formula & case & method & remark & result \\
\hline
Σ19 (331)[1-10] STGB in fcc Ir & - & DFT (r2SCAN) & not checked against measurements & work of separation of the interface 4.51 J/m^2 \\
the (112)[1-10] symmetric tilt grain boundary in C11b MoSi2 & - & DFT (r2SCAN) & not checked against measurements & work of separation of the interface 3.45 J/m^2 \\
Σ59 (553)[1-10] symmetric tilt grain boundary in diamond-cubic Ge & - & DFT (r2SCAN) & not checked against measurements; may depend on the cell's size & work of separation of the interface 2.12 J/m^2 \\
W(110)/Cu(111) (bcc/fcc) contact with an interlayer of 7 Cl atoms per nm² & listed from the bottom up, matched at 14:18 surface cells, strained by up to 1.3%, each crystal's close-packed rows turned from the last one's by 6° & DFT-PBEsol & the same calculation in r2SCAN missed its lab check; an idealized interface; the parted faces rebuild & work of separation W_sep at the weakest plane 1.18 J/m^2 \\
two MnP-type NiSi(010) electrodes joined by 12.3 N atoms per nm² & listed from the bottom up, close-packed rows parallel & DFT (r2SCAN) & this method missed its lab check; an idealized interface; the parted faces rebuild; a lower structure may exist & work of separation W_sep at the weakest plane 1.94 J/m^2 \\
Σ37 (750)[001] symmetric tilt grain boundary in fcc Cu & - & DFT-PBEsol & not checked against measurements & work of separation of the interface 3.22 J/m^2 \\
TiN (B1) Σ3(22-1)/(001)[1-10] ATGB & - & RPBE & not checked against measurements & work of separation of the interface 1.66 J/m^2 \\
the Σ93 (825)[11-2] symmetric tilt grain boundary in fcc Rh & - & RPBE & not checked against measurements & work of separation of the interface 3.05 J/m^2 \\
Σ27 (115)[1-10] symmetric tilt grain boundary in diamond-cubic C & - & hybrid DFT (HSE06) & not checked against measurements; a lower structure may exist & work of separation of the interface 8.36 J/m^2 \\
the Σ81 (778)[1-10] symmetric tilt grain boundary in bcc Ta & - & DFT-PBEsol & not checked against measurements; a lower structure may exist; may depend on the cell's size & work of separation of the interface 4.66 J/m^2 \\
the Σ31 (651)[-111] symmetric tilt grain boundary in CsCl-type IrAl & - & RPBE & not checked against measurements & work of separation of the interface 2.53 J/m^2 \\
(11-22)[1-100] symmetric tilt grain boundary in hcp Hf & - & DFT (r2SCAN) & not checked against measurements; the boundary is a wide layer & work of separation of the interface 3.90 J/m^2 \\